DFT results

Within RPBE//rev-vdW-DF2, the elementary step CH3C(O)O* + * → CH3CO* + O* on Ir(111) is found to have an energy barrier for the surface reaction from the adsorbed initial state of 1.67 eV. Within optB88-vdW//rev-vdW-DF2, the reaction CH3CHCH* → CH2CHCH* + H* on Al-terminated θ-CuAl2(001) (remark: the same calculation in rev-vdW-DF2 missed its lab check) is found to have an energy barrier for the surface reaction from the adsorbed initial state of 1.23 eV. Within RPBE//rev-vdW-DF2, SiBrCl* → SiCl* + Br* on the Si-terminated TaSi2(10-12) surface is found to have an energy barrier for the surface reaction from the adsorbed initial state of 0.32 eV. SiH2CH3* decomposition to CH3* and SiH2* over the Si-terminated (210) facet of HfSi (lattice parameters ordered b < c < a) was studied in optB88-vdW//rev-vdW-DF2 (remark: the same calculation in rev-vdW-DF2 missed its lab check; the barrier may be far too high, as the path may not begin at the reactant's lowest pose), where its energy barrier for the surface reaction from the adsorbed initial state equals 1.22 eV. the breakup of surface-bound SiBr3I into surface-bound SiBr2I and Br fragments on (021)-oriented, Si-terminated C49 TiSi2 (crystal axes chosen so that a < c < b) was studied in rev-vdW-DF2 (remark: this method missed its lab check), where its energy barrier for the surface reaction from the adsorbed initial state equals 0.22 eV and its ETS relative to the gas-phase reactant equals -0.40 eV. the fragmentation of cyclo[C(CH2CH3)(SiCl2)CHCHCHCH] into ethylcyclopentadienyl and SiCl2 (all species adsorbed) on the (011) plane of IrSi (Si termination, axes ordered b < a < c) was studied in r²SCAN+rVV10//rev-vdW-DF2 (remark: the same calculation in rev-vdW-DF2 missed its lab check), where its energy barrier for the surface reaction from the adsorbed initial state equals 1.10 eV. Within rev-vdW-DF2, the reaction SiCl2I* → SiClI* + Cl* on Si-terminated CoSi2(111) (remark: this method missed its lab check) is found to have an energy barrier for the surface reaction from the adsorbed initial state of 0.31 eV. Within r²SCAN+rVV10//rev-vdW-DF2, the reaction CH3CH2CH2CH2* → CH3CH2CHCH2* + H* on Rh(111) (remark: the same calculation in rev-vdW-DF2 missed its lab check; the slab's lower magnetic state isn't used) is found to have an energy barrier for the surface reaction from the adsorbed initial state of 0.26 eV.